{"compound": "amorphous AlN (atomic ratio Al:N = 50:50)", "system": "N vacancy, mean over sites, Fermi level at the valence band's top, against N2 molecules", "method": "r2SCAN", "remark": "the same calculation in HSE06 failed its lab check in oxides; a learned potential made the glass", "formation energy for q = +3 [eV]": 0.99, "formation energy for q = +2 [eV]": 1.56, "formation energy for q = +1 [eV]": 2.06, "formation energy for q = 0 [eV]": 4.30, "formation energy for q = -1 [eV]": 6.47}